| formula | symmetry | functional | elastic constant (C11) [GPa] | elastic constant (C12) [GPa] | elastic constant (C13) [GPa] | elastic constant (C22) [GPa] | elastic constant (C23) [GPa] | elastic constant (C33) [GPa] |
|---|---|---|---|---|---|---|---|---|
| C<sub>3</sub>BiH<sub>9</sub> | P-1 | r²SCAN+rVV10 | 18.5 | 3.2 | 4.5 | 12.8 | 8.7 | 10.5 |